DFT results

The reaction Br* + H* → HBr(g) (recombinative desorption) at two neighbouring rebonded atoms at a step's foot (Ge-Br and Ge-H) on otherwise Cl-terminated Si(001)-(2×1) with rebonded SB steps (periodic surface cell, 4.73 nm²) was studied in RPBE//r2SCAN+rVV10 (remark: not checked against measurements), where its ΔE_rxn (separated products) equals 1.91 eV.
Within transition-state theory on HSE06-D3(BJ)//r2SCAN+rVV10, the reaction O-SiHCl2* + NH3 → O-SiCl2(NH2)* + H2 (co-reactant's ligand exchange; following O-H* + SiHCl3 → O-SiHCl2* + HCl; the grafted Si is bonded to one O of the surface) on hydroxylated α-cristobalite SiO2(101) (single silanols, 4.9 OH/nm²) (slab area 1.63 nm² per cell) (remark: r2SCAN+rVV10 missed its lab check on barriers) is found to have a log10 k for the surface reaction of the adsorbed reactant (k in s⁻¹, 300 °C) of 0.3 and a log10 k for the surface reaction of the adsorbed reactant (k in s⁻¹, 400 °C) of 2.1.
Within transition-state theory on RPBE with PBEsol's prefactor, an adsorbed In monomer at a type-B step (triangular microfacet) on Ru(0001) (remark: the same calculation in r2SCAN+rVV10 missed its lab check on barriers) is found to have a hopping rate per path for step descent at 25 °C of 5.6e+06 s⁻¹, a hopping rate per path for step descent at 100 °C of 6.5e+07 s⁻¹, a hopping rate per path for step descent at 250 °C of 1.1e+09 s⁻¹ and a hopping rate per path for step descent at 400 °C of 5e+09 s⁻¹.
Within r2SCAN+rVV10//rev-vdW-DF2, CH3CCCCH2 adsorbed on Al/Rh-terminated RhAl(110) precovered with 15.8 Al per nm² (1.01 nm² cell) (remark: the same calculation in rev-vdW-DF2 missed its lab check on clean surfaces; the surface itself rearranges) is found to have a formation energy (reference species: CH4(g), H2(g)) of 7.13 eV and a change in adsorption energy relative to the clean surface (positive = weaker binding) of 0.72 eV.